Simulation summary

* Li5PSe4Cl2 (#38): rev-vdW-DF2 theoretical band gap 1.47 eV
* ScInO3 (R-3): G0W0 with spin-orbit coupling theoretical band gap 5.32 eV